Calculated properties

With r2SCAN-D4//ωB97X-D3(BJ), we obtain for the vapor-phase ligand metathesis of Sn(CH3)2Cl2 with Al(CH3)3 giving Sn(CH3)3Cl and Al(CH3)2Cl (remark: not checked against measurements) a ΔrH(298 K) of -59.8 kJ mol⁻¹.
With r2SCAN with a full core hole, we obtain for an O atom (neighbours Ga at 1.85 Å (which has 4 O), Ga at 1.90 Å (4 O), Zn at 1.92 Å (4 O); 2.28 Å from the defect) at an O vacancy (charge 0; the missing O was bonded to 1 In, 1 Ga and 2 Zn; nearest metals In at 1.5 Å, Zn at 1.8 Å, Ga at 2.0 Å, Zn at 2.5 Å and Ga at 3.6 Å) in amorphous In-Ga-Zn oxide (In:Ga:Zn = 1:3:2) (1 eV broadening, energy scale calibrated to ZnO's measured peak) (remark: not checked against measurements; a learned potential made the glass) an O K-edge XAS peak cross-section (1st of 2 peaks) of 1.05 Mb and an absolute height of the 2nd of 2 peaks in the oxygen K-edge absorption spectrum of 0.63 Mb.
With PBEsol on HSE06 geometries, we obtain for a Re-for-Sn substitution in rutile O<sub>2</sub>Sn (charge +2, spin 1/2, about D2h symmetry) a total oxygen spin population of 0.25 electrons, a total rhenium spin population of 0.66 electrons and a total tin spin population of 0.09 electrons.
With r2SCAN on r2SCAN+rVV10 geometries, we obtain for an N atom (bonded to 2 C and Hf; N-C 1.45 to 1.46 Å, N-Hf 2.06 Å) of intact adsorbed Hf(NEtMe)4 on bare Cu(111) (coverage 0.67 per nm²) an atoms-in-molecules (AIM) charge on N in the ground state of -1.28 e.
With r2SCAN, we obtain for a Ga atom (bonded to 5 O; 3.39 Å from the defect) at an O vacancy holding one H (charge -1; as H on metal; the missing O was bonded to 1 In and 2 Ga; nearest metals Ga at 1.7 Å, Ga at 2.1 Å, Ga at 2.5 Å, In at 3.2 Å and In at 3.4 Å) in non-crystalline In–Ga–Zn oxide with [In]:[Ga]:[Zn] = 1:2:1 (remark: such values missed their lab check; a learned potential made the glass; metals trap two of the electrons, and in HSE06 such forms are almost never as stable as charge +1; includes a lasting rearrangement of the glass) a NQCC C_Q for Ga-71 of -16.9 MHz and an electric-field-gradient (EFG) asymmetry η of 0.58.
Calculations on a silicon dopant on an aluminum site (Si(Al)) in θ-aluminum oxide (C2/m) (on Al bonded to 4 O at 1.77 Å on average, magnetization 0 μB per cell at charge +1 and 1 μB per cell at charge 0) with HSE06 (remark: one charge is never the lowest (negative U); such values missed their lab check) yield a structural relaxation energy of the q = +1 state from the atomic positions of the q = 0 state of 2.64 eV, a Huang–Rhys factor S for relaxation in charge state +1 from the geometry of charge state 0 of 42, a ħω_eff, charge state q = +1, along the +1/0 configuration coordinate of 59 meV, a ħω_eff, charge state q = 0, along the +1/0 configuration coordinate of 62 meV and a 0 K emission peak width (FWHM) for capture of a VBM hole by the 0 charge state of 0.97 eV.
With HSE06 ΔSCF on r2SCAN geometries, we obtain for F on O's site next to Ti on Hf's site in monoclinic HfO2 (P21/c) (charge +1, on the O site with 3 Hf at 2.04 to 2.14 Å, atom: Hf with 6 O at 2.03 to 2.21 Å and 1 F at 2.18 Å, 2.2 Å from the defect) (remark: such values missed their lab check, which had only other elements; the frozen core may make Hf's shifts 10 to 20% too large) a Hf 4f binding energy shift with respect to the pristine bulk of 0.54 eV.
Calculations on a defect pair of a gallium dopant on a hafnium site and a tungsten dopant on a hafnium site (Ga(Hf)–W(Hf)) in HZO (Pc) (polar orthorhombic phase, Hf and Zr in alternate (001) planes, charge -1, spin 1, about C1 symmetry, nucleus: W with 7 O at 1.99 to 2.30 Å, part of the defect and with the most spin) with HSE06 (remark: transition-metal guests' couplings missed their lab check; the orbital term is left out, and may be large; the isotropic part lacks core polarization; in a test radical the isotropic part was over 25% off the all-electron value) yield an anisotropic ¹⁸³W hyperfine coupling constant b (A∥ = a + 2b) of 9.77 MHz.
With r2SCAN, we obtain for a defect pair of a nitrogen dopant on an oxygen site and a nitrogen dopant on an oxygen site (N(O)–N(O)) in bixbyite scandia (charge +3, C1 symmetry, local vibrational mode: the only one, mainly a stretch of N-N) (remark: its lab check passed, but had no case like this) a Δω_harm (¹⁴N → ¹⁵N at both defect N sites) of -64.2 1/cm.
Calculations on a defect pair of a beryllium dopant on a silicon site and a titanium dopant on a silicon site (Be(Si)–Ti(Si)) in 4H-silicon carbide (4H polytype, charge -1, spin 1/2, on the hexagonal site of Si and the quasi-cubic site of Si, about C1 symmetry, nucleus: Ti with 4 C at 1.95 to 2.06 Å, part of the defect, 4.42 Å from the atom with the most spin) with r2SCAN on HSE06 geometries yield an integrated spin magnetization in the atom's Voronoi volume of 0.016 electrons.
Calculations on ZnO in the flat-layer P6_3/mmc-type hexagonal structure (planarity imposed), with Li on 8.33% and Al on 8.33% of cation sites (no applied stress, one SQS realization with cell contents Zn40Li4Al4O48) with LDA (remark: not checked against measurements) yield an a lattice parameter of 3.350 Å and a unit-cell dimension along the c axis of 4.364 Å.
Calculations on the band of the C-H stretch of CH2 bonded to C and Ir (the lower in wavenumber of 2 such; one mode per cell) at the reacting site after the step ZnEt* → Zn* + Et* (earlier: ZnEt2 dissociates at its bond to Et) on bare Ir(111) surface (A_cell = 1.0 nm²) with PBEsol (remark: the product may have lower forms) yield a mean bond length ⟨r⟩ of the stretching bonds of 1.112 Å.
Calculations on an In atom (bonded to 6 O; 2.62 Å from the defect) at interstitial H (charge -1; as a hydroxyl; nearest metals In at 2.6 Å, In at 2.7 Å, In at 2.7 Å, In at 2.8 Å and In at 2.9 Å) in non-crystalline In–Ga–Zn oxide with [In]:[Ga]:[Zn] = 2:3:1 with r2SCAN (remark: not checked against measurements; a learned potential made the glass; it may ionize in a larger cell; metals trap two of the electrons, and in HSE06 such forms are almost never as stable as charge +1; includes a lasting rearrangement of the glass; without the cell's charged background, about 0.2 eV higher per unit of positive charge; with the core hole its sign may differ) yield an initial-state chemical shift of the In 1s binding energy from its mean in the defect-free film of -0.49 eV and an In 1s binding energy shift in the initial-state approximation, relative to the same atom without the defect of -0.07 eV.
With r2SCAN on HSE06 geometries, we obtain for Mg on B's site next to interstitial H in h-BN (P63/mmc) (at the measured lattice, charge -1, spin 1/2, about Cs symmetry, nucleus: N with 3 B at 1.43 to 1.48 Å, 1.48 Å from the atom with the most spin, mean of 2 alike) (remark: this charge is never the stable one) a ¹⁴N nuclear quadrupole coupling constant of -0.49 MHz and an integrated spin magnetization in the atom's Voronoi volume of 0.043 electrons.
With RPBE, we obtain for Al diffusion along the Σ7 (21-30)[0001] symmetric tilt grain boundary in hcp Ru (remark: the same calculation in r2SCAN missed its lab check) an activation energy for diffusion along [0001] (including any defect formation energy) of 2.34 eV and an activation energy for diffusion along [4-510] (including any defect formation energy) of 3.20 eV.
Calculations on vacancy-mediated iridium diffusion in zirconium nitride (Fm-3m) (N sublattice, paired with V_N, rich limits at the elemental references or the onset of spontaneous vacancy formation, other compounds not considered) with r2SCAN (remark: this method missed its lab check; diffusion in real samples may be far faster) yield an activation energy for diffusion including vacancy formation in the zirconium-rich limit of 3.35 eV and an activation energy for diffusion including vacancy formation in the nitrogen-rich limit of 5.57 eV.
With r2SCAN+rVV10, we obtain for a (111) superlattice composed of the perovskites CaTiO3 and CaHfO3 (1 + 1 cation planes per period, cell relaxed to zero stress, P21/c) (remark: not checked against measurements) a theoretical energy gap of 3.49 eV.
With r2SCAN, we obtain for zirconium diffusion along the CSL heterointerface of Cu(111) and Ti(0001) (4:3 coincidence cell, rotation angle 30°, Ti strained by -0.6% and -0.6%) (remark: this method missed its lab check; an idealized interface; may depend on the cell's width) a migration energy of the Zr–vacancy pair on Cu sites along [-101] of 0.87 eV, a migration energy of the Zr–vacancy pair on Cu sites along [1-21] of 0.87 eV, an Em(Zr_i) along [-101], interstitial or interstitialcy of 1.68 eV and an Em(Zr_i) along [1-21], interstitial or interstitialcy of 1.68 eV.
Calculations on gaseous TeMe(NHtBu) (name: (tert-butylamido)(methyl)tellurium) with ωB97M-V//ωB97X-D3(BJ) yield a proportion of Te 5p character in the extra electron's orbital in the optimised anion structure of 74 %, a proportion of N 2p character in the extra electron's orbital in the optimised anion structure of 16 % and an RMS radius of the excess-electron orbital in the relaxed anion of 2.1 Å.
With RPBE//rev-vdW-DF2, we obtain for the reaction SiH4* → SiH3* + H* on Si-terminated PtSi(011) (axes b < a < c) precovered with 3.8 CH2CHCH2 per nm² (lateral cell area: 1.58 nm²) (remark: not checked against measurements) a reaction energy with each species adsorbed separately of -0.75 eV.
With HSE06 on r2SCAN geometries, we obtain for a struck N lattice atom in gallium nitride (P63mc) (WZ, 4 bonds to Ga, 192-atom cell, 0 K, knock-on ≈3° off [000-1], 3° from head-on with a bonded atom, impact parameter b = 0.1 Å to Ga 1.9 Å ahead, E_PKA = 74 eV, single run) (remark: not checked against measurements; the pseudopotentials are a few % off in the closest collision) a trajectory's peak potential energy above that of the defect-free crystal of 61.55 eV.
With r2SCAN, we obtain for a defect pair of a fluorine dopant on an oxygen site and a germanium dopant on a lanthanum site (F(O)–Ge(La)) in hexagonal lanthana (charge +2, on the O site with 6 La at 2.73 Å, atom: Ge with 4 O at 1.78 to 1.81 Å, part of the defect) a QTAIM atomic charge of Ge in the ground state of 2.37 e.
With LDA, we obtain for SnS2 under PtSSe (S-Pt-Se from the bottom), AbC CaB-stacked bilayer (bottom-up stacking notation, uppercase anions, strained into a commensurate 1×1 cell) (remark: not checked against measurements) a relative stacking energy (AbC AbC taken as zero) of 115.14 meV per unit cell, a vdW gap d_vdW (atomic plane to atomic plane) of 3.575 Å and a potential step ΔV (upper minus lower vacuum) of 615.3 mV.
Calculations on the dissociation of adsorbed Si3H8 into adsorbed SiH3SiHSiH3 and H on CO-precovered Ni/Si-terminated NiSi(111) (8.6 CO/nm²) (lateral cell area: 1.16 nm²) with harmonic transition-state theory on optB88-vdW//rev-vdW-DF2 (remark: the same calculation in rev-vdW-DF2 missed its lab check on clean surfaces' barriers; the surface itself rearranges; the layer rearranges into a higher form than its reference, and a lower one may exist; the barrier may be too high, as the path starts above the reactants' lowest state) yield a log10 of the reverse rate constant in s⁻¹ at 300 °C, per site at unit coverages of -0.3.
Calculations on CO* on Al/Cu-terminated θ-CuAl2(101) with optB88-vdW//rev-vdW-DF2 (remark: the same calculation in rev-vdW-DF2 missed its lab check) yield an E_ads (negative if bound) of -0.67 eV and a formation energy (gas-phase references: CH4, H2O, H2) of 1.96 eV.
Calculations on interstitial F atom in the vicinity of the a-SiO2/a-InGaZnO4 interface (1.7 Å into the amorphous InGaZnO4 from interface 2, bonded to 1 Ga + 1 Zn at charge +1, bonded to 1 In + 1 Zn at charge -1, Fermi level at the VBM of amorphous InGaZnO4, against F2 molecules) with HISS (remark: one site in one model; its depth differs with its charge; not checked against measurements) yield an E_form(q = -1) of 0.16 eV.
Calculations on the reaction Sn-O + H2 → Sn-H + H-O of one molecule with one Sn-O bond in non-crystalline ZnSnO3 (breaking one 1.96 Å bond picked to give a low-energy product, where the target Sn has 5 bonds to O and the outgoing O has 1 to Sn and 2 to Zn, the breaking one meeting the others at 110° and 112°) with r2SCAN on r2SCAN+rVV10 geometries (remark: the same calculation in r2SCAN+rVV10 missed its lab check on reaction energies; a learned potential made the glass; other bonds change too; the search is unsure in glasses with a metal; reducing the cations instead may be far more favourable; the attacked bond doesn't fully break) yield a ΔEr with respect to the isolated gas molecule and the empty glass host (exothermic if < 0) of 0.17 eV.
With PBEsol ΔSCF on r2SCAN+rVV10 geometries, we obtain for a C atom (in C5HCuF6O2; bonded to O and 2 C; one of 2 alike) of the adsorbed product of the step Si-H* + Cu(hfac)2 → Si-Cu(hfac)* + Hhfac on (2×1)-reconstructed Si(100) surface with each dimer atom capped by one H (areal coverage of 0.85 per square nanometer) (remark: not checked against measurements; the product may have lower forms; less sure, as electrons probably drifted into a level that the hole pulls down) a C 1s core-level shift with respect to C bound to 4 H atoms in gaseous CH4 of 0.83 eV.
With r2SCAN+rVV10, we obtain for the band of the umbrella of SiH3 bonded to Si (one mode per cell) at the reacting site after the step Si2H6(g) → Si2H5* + H* (at the two atoms of one dimer (bare Si and bare Si)) on clean Si0.5Ge0.5(001)-(2×1) surface (A_cell = 2.5 nm²) (remark: not checked against measurements; the product may have lower forms) a surface-normal component of the infrared intensity per cell of 0.5 km/mol.
With B3LYP-D4/C-PCM, we obtain for the intermediate in the aqueous cleavage of the Si-Si bond of SiF3-Si(OH)3 (a cluster model of silicon) by water (3 further explicit waters, in pure water, associative path; at this point: adduct) a length of the Si–Si bond to the leaving group of 2.345 Å, a Si-O bond length (entering group) of 1.695 Å and an angle between the newly bound group and the leaving group at the reaction center of 120 °.
With HSE06 ΔSCF on r2SCAN+rVV10 geometries, we obtain for a surface Zn atom (bonded to 5 O, and to Cl of the adsorbate; 1.0 Å below the adsorbate-free surface's top heavy atom) beside intact adsorbed BCl3 on hydroxylated wurtzite ZnO(0001), with 5.6 bridging OH per nm² (coverage 0.92 per nm²) (remark: its lab check passed, but had no case like this; the slab has an unscreened polarization field; the slab's own field lowers the top's lines by roughly 0.2 eV against the substrate's; at best metastable, as a reacted form is lower; a bond of the surface opens) a Zn 2p3/2 CLS relative to the substrate component of 0.02 eV.
With BEEF-vdW on rev-vdW-DF2 geometries, we obtain for an ordered monolayer of the alcohol C8H18O (R-OH → RO* + H*, R = octyl, H* on a surface anion) on ZrO2(001) (monoclinic, clean surface) (surface density 2.48 molecules per nm², 2 in each cell) (remark: not checked against measurements; the surface may rebuild to a lower form) a grafting energy per molecule from the vapour onto the ungrafted surface (favourable when negative) of -1.94 eV.